DFT results

## amorphous HfOF2, reaction Hf* + 4 F* + 2 HBr(g) → Hf vacancy + HfF2Br2(g) + 2 HF(g) at a top Hf atom (originally bonded to 6 F), 1.39 nm² cell
r2SCAN+rVV10 results
remark: this method missed its lab check on which materials etch; one site of one small amorphous model
overall reaction energy per atom removed: 3.31 eV

## zinc-blende InAs, substitutional Hf impurity at the In site (HfIn), defect charge +1, concentration 1e20 cm⁻³, carrier-phonon scattering not included
HSE06 (partly with r2SCAN force constants) + T-matrix and Boltzmann transport results
remark: the same calculation in r2SCAN missed its lab check on dopants that give free carriers; the defect's scattering is probably a little low
lattice thermal conductivity at 200 K: 24.6 W/(m K)
lattice thermal conductivity at 400 K: 13.5 W/(m K)
lattice thermal conductivity at 600 K: 9.10 W/(m K)

## β-Ga2O3 (C2/m), H on O's site, on the 4i site with 3 Ga neighbours at a mean 1.87 Å
r2SCAN with HSE06 band edges results
remark: a charge may not be stable; the host's gap may be too narrow; the carriers probably lie mostly on the host's atoms; this method missed its lab check
transition level above valence band (+1/-1): 4.14 eV
transition level below conduction band (+1/-1): 0.06 eV

## the aqueous cleavage of the B-O bond of B(OH)F-OSi(OH)3 (a cluster model of borosilicate glass) by HF, 3 further explicit waters, etchant at 1 mol/L, associative path
ωB97M-V/SMD//B3LYP-D4 results
remark: this method missed its lab check
electronic energy of the reactant complex relative to the separated reactants: -43.7 kJ/mol
electronic energy of the first transition state relative to the separated reactants (B-F forms and H transfer): -33.1 kJ/mol
electronic energy of the first intermediate relative to the separated reactants (adduct): -77.9 kJ/mol
electronic energy of the second transition state relative to the separated reactants (H transfer): -55.6 kJ/mol
electronic energy of the second intermediate relative to the separated reactants (adduct): -59.3 kJ/mol
electronic energy of the third transition state relative to the separated reactants (B-O breaks): -37.5 kJ/mol